Computed values

Within PBEsol ΔSCF on HSE06 geometries, an Al atom (bonded to 5 O at 1.75 to 2.01 Å; 3.0 Å from the defect's centre; 3.1 Å into the amorphous Al2O3 from the interface) at an O vacancy with added S (charge +6; 0.9 Å into the amorphous Al2O3 from the interface) in a stack of non-crystalline Al$_{2}$O$_{3}$ layer over a non-crystalline InGaZn$_{4}$O$_{7}$ underlayer (remark: atoms' shifts narrowly missed their lab check; one small model of the interface; includes a wider rearrangement of the stack; an unsure alignment; atoms move off their sites; the passivant doesn't stay bonded at the defect; the frozen core made Al's shifts 12% off in test molecules) is found to have an Al 2p binding energy shift relative to the average inside the defect-free amorphous Al$_{2}$O$_{3}$ of 1.48 eV, an initial-state contribution to the Al 2p core-level shift relative to the mean line position inside defect-free amorphous Al$_{2}$O$_{3}$ of 1.65 eV and a final-state contribution to the Al 2p core-level shift relative to the mean line inside defect-free amorphous Al$_{2}$O$_{3}$ of -0.17 eV.